Calculated properties

melt-quenched amorphous InGaZnO4 (quench rate 270 K/ps), Ga atom (bonded to 4 O; 3.26 Å from the defect) at an O vacancy (charge +2; the missing O was bonded to 1 In and 3 Zn; nearest metals Zn at 1.9 Å, Zn at 2.1 Å, In at 2.6 Å, Zn at 2.9 Å and Ga at 3.3 Å) by DFT-r2SCAN (remark: not checked against measurements; a learned potential made the glass; includes a lasting rearrangement of the glass; without the cell's charged background, about 0.2 eV higher per unit of positive charge; with the core hole its sign may differ) => Ga 1s BE shift (initial state only) vs. mean Ga BE of the defect-free film 0.03 eV, initial-state contribution to the Ga 1s binding energy shift, referenced to the same atom with no defect present -0.35 eV